We ran r2SCAN on interstitial H in amorphous In-Ga oxide (In:Ga = 2:1) (charge +1, as a hydroxyl whose O is bonded to Ga at 1.89 Å, In at 2.21 Å, with the next O 1.82 Å from H) (remark: a learned potential made the glass; this method's wavenumbers just missed their lab check) and found that its harmonic O-H stretch wavenumber is 3385 cm-1, its O-H bond length is 0.981 Å and its Bader charge of H is 0.62 e.
We ran r2SCAN on interstitial H in amorphous In-Zn oxide (In:Zn = 1:3) (charge +1, as a hydroxyl whose O is bonded to Zn at 1.98 Å, In at 2.17 Å, Zn at 2.33 Å, with the next O 1.75 Å from H) (remark: a learned potential made the glass; this method's wavenumbers just missed their lab check) and found that its harmonic O-H stretch wavenumber is 3117 cm-1, its O-H bond length is 0.996 Å and its Bader charge of H is 0.61 e.
When interstitial H in amorphous In-Ga-Zn oxide (In:Ga:Zn = 5:1:3) (charge -1, as a hydroxyl whose O is bonded to Zn at 1.98 Å, In at 2.23 Å, with the next O 2.0 Å from H) is calculated with r2SCAN (remark: a learned potential made the glass; this method's wavenumbers just missed their lab check), the harmonic O-H stretch wavenumber is 3437 cm-1, the O-H bond length is 0.980 Å and the Bader charge of H is 0.58 e.
When H interstitial in amorphous Ga-Zn-O (Ga:Zn = 2:1) (q = +1, hydroxyl with O–Ga = 1.89 Å and O–Zn = 1.95 Å, next O at 1.91 Å from H) is calculated with r2SCAN (remark: a learned potential made the glass; this method's wavenumbers just missed their lab check), the harmonic O-H stretch wavenumber is 3656 cm-1, the O-H bond length is 0.968 Å and the Bader charge of H is 0.61 e.